First-principles data

Q: What does DFT (r2SCAN) give for Hf2Ni3Al5 (space group Fm-3m)?
A: The D_calc is 7.52 g/cm3, the cohesive energy Ec is 4.95 eV/atom and the D(EF) is 0.742 per eV per atom.

Task: estimate the r2SCAN+rVV10 result for V4O5F7(111) (space group P1) (remark: a learned potential puts a cut that couldn't be used 0.05 J/m² lower).
Answer: CBM depth below vacuum (semi-local functional) 6.71 eV and semilocal ionisation potential IP = E_vac − EV 7.00 eV

Task: estimate the DFT (r2SCAN) result for Li3BiBr6 (space group C2).
Answer: bulk elastic modulus 16 GPa

Q: What does DFT (r2SCAN) give for Y2Si3O3N4 (space group P21)?
A: The E_form is -2.36 eV/atom.

Q: What does r2SCAN+U give for low-temperature V3O5(310)?
A: The γ_surf is 1.26 J m-2.

Q: What does r2SCAN+rVV10 give for MgCd4Te5 (space group R3m)?
A: The average volume per atom is 34.4 Å³ per atom.

Q: What does DFT (r2SCAN) give for Bi12Ta3MoO28 (space group P1)?
A: The net magnetic moment μ is 0.00 μB per atom.

Q: What does B3LYP give for Cu8Al7TiO16 (space group R-3m)?
A: The E_form is -2.35 eV/atom.

Task: estimate the DFT (r2SCAN) result for HfZrCN (space group R3m).
Answer: D_calc 9.97 g/cm3, decomposition energy ΔEd (compound minus competing phases) 8 meV per atom, cohesive energy Ec 7.68 eV/atom and D(EF) 0.23 per eV per atom

Q: What does DFT (r2SCAN) give for Gd2O2(CN2) (space group P-3m1)?
A: The shear modulus is 27 GPa and the E-modulus is 74 GPa.

Q: What does DFT (r2SCAN) give for Y2ZrO5 (space group Pnma)?
A: The shear modulus is 75 GPa and the E-modulus is 194 GPa.

Q: What does DFT (r2SCAN) give for HfTa3C4 (space group Cmmm)?
A: The shear modulus is 228 GPa and the E-modulus is 551 GPa.

In the lab, NiSO4 (Cmcm) shows a formation enthalpy of -872.9 kJ/mol (298.15 K).
Task: estimate the r2SCAN+U+rVV10 result for NiSO4 (space group Cmcm).
Answer: E_form -1.51 eV/atom

Q: What does BEEF-vdW, on RPBE's structures give for hexagonal NbB2(10-11)?
A: The H adsorption energy (BEEF-vdW) is -0.22 eV.

Q: What does DFT (r2SCAN) give for a dilute Mo dopant in Ti4N (space group Cmmm)?
A: The solution energy of Mo is 0.52 eV, the molybdenum solution energy E_sol at saturation is 0.78 eV and the volume change per Mo solute atom is -1.9 Å^3.

Q: What does DFT (r2SCAN) give for Ga7Te10 (space group R32) (temperature: 300)?
A: The c-axis lattice thermal conductivity at 300 K from the Boltzmann transport equation with r2SCAN is 1.85 W/m-K.